bare Si(001)-2×1, reaction GeH3SiH3(g) → GeH2SiH3* + H* (dissociative adsorption) at facing atoms of two dimer rows (bare Si and bare Si), in-plane supercell area of 2.36 nm² / r2SCAN+rVV10 (remark: not checked against measurements; a state with two lone dangling bonds may have a lower, spin-polarized form) / ΔE$_{rxn}$ (separated reactants → product) -2.51 eV
Al(hexafluoroacetylacetonate)* → Al* + hexafluoroacetylacetonate* on Cu(111), hfac: hexafluoroacetylacetonate / rev-vdW-DF2 (remark: this method puts whole depositions too far uphill) / reaction energy for separately adsorbed reactants and products 2.15 eV